- SiO2 on the {0001} faces of 4H-SiC, C vacancy (charge -2; 3.8 Å into the 4H-SiC from the interface at the Si face (0001) of 4H-SiC; nearest its centre are Si at 1.2 Å, Si at 1.9 Å and Si at 1.9 Å) in a stack: PBEsol on HSE06 geometries (remark: atoms' shifts narrowly missed their lab check; one small model of the interface) defect-induced initial-state Si 2p core-level shift for one atom 1.2 Å from the defect center -0.77 eV, defect-induced ΔE_B(Si 2p) (initial state, one atom 1.9 Å from the defect center, lower of 2 distinct values there) -1.34 eV, defect-induced Si 2p XPS binding energy shift in the initial-state approximation, averaged over the 2 atoms forming the higher-valued of 2 sets located 1.9 Å from the center of the defect -1.23 eV, mean defect-induced chemical shift of the carbon 1s binding energy (initial state, 2 atoms, lower-valued of 2 environments at 3.0 Å from the defect centre) -0.95 eV, defect-induced C 1s XPS binding energy shift in the initial-state approximation, averaged over the 2 atoms forming the higher-valued of 2 sets located 3.0 Å from the center of the defect -0.46 eV, defect-induced ΔE_B(C 1s) (initial state, one atom 3.1 Å from the defect center, lower of 2 distinct values there) -1.15 eV